Relaxed structures from a DFT study of Zn at the coincidence interface of Rh(111) with N-terminated TiN(111)

They can include metastable forms and reference structures, such as a clean host or a free molecule. Learned potentials proposed many of the starting structures, and made any amorphous part.

A slab (N52Rh96Ti39Zn), relaxed in r2SCAN with the first 42 atoms held:
188
Lattice="10.7495 0 0 -5.3747 9.3093 0 0 0 32.72" pbc="T T F"
Ti 4.55 0.288 12.48
Ti 7.422 0.958 12.477
Ti -0.469 1.658 12.48
Ti 2.421 2.4 12.529
Ti 5.373 3.112 12.477
Ti 8.263 3.81 12.477
Ti 0.378 4.551 12.488
Ti 3.299 5.223 12.488
Ti 6.228 5.936 12.48
Ti -1.627 6.724 12.529
Ti 1.257 7.416 12.488
Ti 4.141 8.067 12.529
Ti -3.73 8.833 12.622
N 0.759 2.892 13.415
N 3.698 3.566 13.418
N -1.256 5.034 13.418
N 1.645 5.73 13.367
N 4.545 6.382 13.415
N -0.37 7.916 13.415
N 2.493 8.59 13.418
N 2.907 0.768 13.537
N 5.789 1.435 13.547
N 8.667 2.158 13.547
N 6.601 4.289 13.547
N -3.284 7.118 13.537
N 5.31 9.304 13.537
Rh 4.339 1.011 15.246
Rh 9.76 1.114 15.246
Rh 6.96 5.757 15.246
Rh 1.761 1.071 15.317
Rh 6.95 1.084 15.296
Rh 8.39 3.339 15.296
Rh 0.394 3.373 15.324
Rh 3.078 3.438 15.32
Rh 5.717 3.459 15.296
Rh -1.057 5.635 15.32
Rh 1.645 5.73 15.347
Rh 4.311 5.826 15.324
Rh -2.448 7.959 15.317
Rh 0.228 7.992 15.324
Rh 2.913 8.118 15.32
Rh 5.621 8.16 15.317
Zn 6.195 5.98 5.39
N 2.881 0.704 6.502
N 5.78 1.441 6.49
N 8.665 2.157 6.49
N 0.817 2.863 6.498
N 3.719 3.584 6.521
N 6.594 4.354 6.452
N -1.259 5.023 6.521
N 1.658 5.736 6.487
N 4.594 6.435 6.456
N -3.353 7.13 6.463
N -0.433 7.881 6.492
N 2.48 8.589 6.491
N 5.369 9.3 6.533
Ti 9.073 0.493 7.292
Ti 1.238 1.208 7.304
Ti 4.124 1.887 7.294
Ti 7.016 2.628 7.258
Ti -0.83 3.337 7.287
Ti 2.043 4.059 7.285
Ti 0.009 6.22 7.282
Ti 2.89 6.928 7.259
Ti -2.074 8.353 7.275
Ti 0.821 9.072 7.274
Ti 4.896 4.722 7.394
Ti -2.835 5.475 7.402
Ti 5.762 7.716 7.418
N 4.53 0.239 8.778
N 7.435 0.96 8.764
N -0.424 1.675 8.796
N 2.463 2.377 8.796
N 5.367 3.113 8.772
N 8.253 3.831 8.774
N 0.414 4.534 8.784
N 3.312 5.258 8.777
N 6.197 5.974 8.837
N -1.673 6.689 8.785
N 1.231 7.398 8.767
N 4.136 8.109 8.785
N -3.733 8.822 8.802
Ti 5.784 1.433 9.934
Ti 8.664 2.173 9.937
Ti 0.806 2.867 9.937
Ti 1.656 5.729 9.916
Ti -0.409 7.883 9.93
Ti 2.498 8.618 9.936
Ti 10.74 0.012 9.994
Ti 2.868 0.703 9.974
Ti 3.706 3.542 9.96
Ti 6.598 4.292 9.961
Ti -1.256 5.022 9.964
Ti 4.549 6.434 9.963
Ti -3.318 7.165 9.997
N -0.841 3.339 11.148
N 2.055 4.056 11.124
N -0.006 6.214 11.121
N 2.886 6.926 11.122
N 0.817 9.08 11.137
N 9.077 0.484 11.161
N 1.233 1.188 11.188
N 4.132 1.909 11.16
N 7.019 2.622 11.16
N 4.955 4.769 11.154
N -2.899 5.484 11.17
N 5.784 7.65 11.193
N -2.08 8.359 11.184
Rh 0.304 0.335 17.485
Rh 3.019 0.279 17.485
Rh 5.674 0.287 17.487
Rh 8.348 0.323 17.488
Rh -1.03 2.632 17.487
Rh 1.682 2.632 17.504
Rh 4.36 2.629 17.488
Rh 7.02 2.627 17.511
Rh -2.398 4.929 17.487
Rh 0.308 4.947 17.509
Rh 2.991 4.963 17.508
Rh 5.665 4.963 17.487
Rh -1.056 7.247 17.504
Rh -3.761 7.265 17.485
Rh 1.636 7.28 17.508
Rh 4.31 7.311 17.504
Rh 0.302 1.846 19.678
Rh 2.99 1.846 19.688
Rh 5.675 1.85 19.679
Rh 8.364 1.851 19.679
Rh -1.046 4.178 19.683
Rh 1.645 4.174 19.694
Rh 4.334 4.177 19.683
Rh 7.019 4.178 19.679
Rh -2.391 6.506 19.688
Rh 0.297 6.508 19.694
Rh 2.991 6.508 19.694
Rh 5.679 6.509 19.678
Rh -3.73 8.832 19.681
Rh -1.048 8.834 19.678
Rh 1.645 8.835 19.684
Rh 4.335 8.836 19.688
Rh 1.646 1.076 21.891
Rh 4.335 1.073 21.888
Rh 7.022 1.077 21.892
Rh 9.708 1.079 21.889
Rh 0.3 3.406 21.887
Rh 2.99 3.401 21.891
Rh 5.677 3.4 21.891
Rh 8.362 3.403 21.892
Rh -1.043 5.73 21.89
Rh 1.646 5.73 21.891
Rh 4.331 5.727 21.887
Rh 7.017 5.729 21.888
Rh -2.385 8.057 21.891
Rh 0.305 8.057 21.887
Rh 2.99 8.059 21.891
Rh 5.675 8.057 21.891
Rh 0.301 0.301 24.069
Rh 2.988 0.298 24.069
Rh 5.676 0.298 24.068
Rh 8.365 0.3 24.07
Rh -1.043 2.629 24.068
Rh 1.643 2.627 24.068
Rh 4.331 2.624 24.069
Rh 7.019 2.627 24.07
Rh -2.39 4.957 24.069
Rh 0.298 4.956 24.073
Rh 2.987 4.952 24.073
Rh 5.673 4.954 24.068
Rh -3.733 7.282 24.069
Rh -1.043 7.283 24.068
Rh 1.646 7.282 24.073
Rh 4.332 7.281 24.068
Rh 0.303 1.851 26.221
Rh 2.992 1.85 26.222
Rh 5.679 1.852 26.223
Rh 8.364 1.852 26.223
Rh -1.041 4.178 26.223
Rh 1.647 4.177 26.222
Rh 4.335 4.178 26.223
Rh 7.022 4.177 26.223
Rh -2.385 6.505 26.222
Rh 0.303 6.506 26.222
Rh 2.992 6.506 26.222
Rh 5.678 6.505 26.222
Rh -3.728 8.833 26.221
Rh -1.04 8.834 26.221
Rh 1.647 8.834 26.223
Rh 4.334 8.835 26.222

A slab (N52Rh95Ti39Zn), relaxed in r2SCAN with the first 42 atoms held:
187
Lattice="10.7495 0 0 -5.3747 9.3093 0 0 0 32.72" pbc="T T F"
Ti 4.55 0.288 12.48
Ti 7.422 0.958 12.477
Ti -0.469 1.658 12.48
Ti 2.421 2.4 12.529
Ti 5.373 3.112 12.477
Ti 8.263 3.81 12.477
Ti 0.378 4.551 12.488
Ti 3.299 5.223 12.488
Ti 6.228 5.936 12.48
Ti -1.627 6.724 12.529
Ti 1.257 7.416 12.488
Ti 4.141 8.067 12.529
Ti -3.73 8.833 12.622
N 0.759 2.892 13.415
N 3.698 3.566 13.418
N -1.256 5.034 13.418
N 1.645 5.73 13.367
N 4.545 6.382 13.415
N -0.37 7.916 13.415
N 2.493 8.59 13.418
N 2.907 0.768 13.537
N 5.789 1.435 13.547
N 8.667 2.158 13.547
N 6.601 4.289 13.547
N -3.284 7.118 13.537
N 5.31 9.304 13.537
Rh 4.339 1.011 15.246
Rh 9.76 1.114 15.246
Rh 6.96 5.757 15.246
Rh 1.761 1.071 15.317
Rh 6.95 1.084 15.296
Rh 8.39 3.339 15.296
Rh 0.394 3.373 15.324
Rh 3.078 3.438 15.32
Rh 5.717 3.459 15.296
Rh -1.057 5.635 15.32
Rh 1.645 5.73 15.347
Rh 4.311 5.826 15.324
Rh -2.448 7.959 15.317
Rh 0.228 7.992 15.324
Rh 2.913 8.118 15.32
Rh 5.621 8.16 15.317
N 10.744 -0.001 6.518
N 2.882 0.715 6.518
N 5.776 1.432 6.506
N 8.675 2.148 6.506
N 0.817 2.861 6.508
N 3.711 3.578 6.507
N 6.606 4.301 6.506
N -1.252 5.016 6.507
N 1.645 5.73 6.5
N 4.543 6.447 6.507
N -3.317 7.166 6.518
N -0.426 7.881 6.507
N 2.475 8.595 6.507
Ti 9.091 0.479 7.276
Ti 1.231 1.195 7.286
Ti 4.124 1.907 7.276
Ti 7.019 2.627 7.264
Ti -0.835 3.346 7.268
Ti 2.057 4.058 7.265
Ti 4.949 4.774 7.268
Ti -2.906 5.494 7.276
Ti -0.009 6.209 7.265
Ti 2.887 6.922 7.265
Ti 5.779 7.639 7.286
Ti -2.076 8.356 7.286
Ti 0.82 9.07 7.268
N 4.533 0.24 8.817
N 7.434 0.955 8.805
N -0.419 1.667 8.817
N 2.467 2.384 8.816
N 5.364 3.104 8.805
N 8.261 3.822 8.805
N 0.406 4.534 8.805
N 3.3 5.255 8.805
N 6.195 5.974 8.817
N -1.664 6.691 8.817
N 1.229 7.401 8.805
N 4.132 8.115 8.816
N -3.73 8.833 8.833
Ti 5.792 1.431 9.93
Ti 8.669 2.162 9.93
Ti 0.806 2.869 9.93
Ti 3.711 3.556 9.933
Ti 6.597 4.288 9.93
Ti -1.271 5.028 9.933
Ti 1.644 5.729 9.909
Ti 4.541 6.434 9.93
Ti -0.413 7.887 9.93
Ti 2.494 8.605 9.934
Ti 10.748 0 9.969
Ti 2.88 0.711 9.969
Ti -3.319 7.17 9.969
N -0.842 3.338 11.145
N 2.057 4.056 11.124
N 4.96 4.772 11.145
N -0.011 6.21 11.125
N 2.889 6.924 11.124
N 0.817 9.08 11.145
N 9.083 0.484 11.16
N 1.233 1.186 11.185
N 4.132 1.912 11.16
N 7.019 2.627 11.16
N -2.906 5.486 11.16
N 5.786 7.645 11.185
N -2.084 8.358 11.185
Rh 0.306 0.336 17.49
Rh 3.021 0.279 17.482
Rh 5.676 0.286 17.487
Rh 8.35 0.323 17.485
Rh -1.028 2.634 17.485
Rh 1.682 2.634 17.501
Rh 4.357 2.628 17.493
Rh 7.024 2.625 17.515
Rh -2.395 4.931 17.488
Rh 0.308 4.949 17.508
Rh 2.991 4.965 17.508
Rh 5.666 4.968 17.492
Rh -1.055 7.248 17.504
Rh -3.76 7.267 17.482
Rh 1.638 7.281 17.507
Rh 4.31 7.314 17.502
Rh 0.304 1.845 19.68
Rh 2.993 1.849 19.682
Rh 5.677 1.851 19.676
Rh 8.364 1.853 19.675
Rh -1.043 4.178 19.683
Rh 1.646 4.175 19.694
Rh 4.335 4.178 19.68
Rh 7.019 4.18 19.676
Rh -2.39 6.508 19.688
Rh 0.298 6.509 19.694
Rh 2.993 6.511 19.695
Rh 5.68 6.508 19.673
Rh -3.731 8.835 19.683
Rh -1.048 8.836 19.678
Rh 1.647 8.836 19.683
Rh 4.339 8.839 19.691
Rh 1.652 1.081 21.89
Rh 4.337 1.074 21.887
Rh 7.024 1.079 21.889
Rh 9.705 1.085 21.89
Rh 0.302 3.398 21.891
Rh 2.993 3.403 21.889
Rh 5.679 3.402 21.889
Rh 8.363 3.407 21.89
Rh -1.041 5.732 21.891
Rh 1.648 5.732 21.892
Rh 4.333 5.728 21.885
Rh 7.019 5.731 21.887
Rh -2.393 8.064 21.895
Rh 0.307 8.059 21.888
Rh 3.001 8.067 21.895
Rh 5.678 8.054 21.891
Zn 0.303 0.303 24.057
Rh 2.995 0.301 24.073
Rh 5.679 0.299 24.066
Rh 8.362 0.303 24.073
Rh -1.045 2.637 24.073
Rh 1.648 2.634 24.072
Rh 4.335 2.627 24.061
Rh 7.019 2.631 24.062
Rh -2.386 4.96 24.068
Rh 0.301 4.958 24.078
Rh 2.988 4.956 24.07
Rh 5.676 4.953 24.06
Rh -3.729 7.279 24.074
Rh -1.042 7.285 24.073
Rh 1.648 7.285 24.078
Rh 4.331 7.276 24.073
Rh 0.305 1.845 26.197
Rh 2.991 1.852 26.215
Rh 5.681 1.855 26.217
Rh 8.369 1.852 26.218
Rh -1.042 4.178 26.226
Rh 1.65 4.177 26.224
Rh 4.337 4.18 26.217
Rh 7.023 4.179 26.218
Rh -2.387 6.507 26.224
Rh 0.304 6.508 26.225
Rh 2.995 6.508 26.224
Rh 5.679 6.51 26.216
Rh -3.734 8.839 26.198
Rh -1.038 8.839 26.223
Rh 1.651 8.839 26.225
Rh 4.343 8.84 26.197
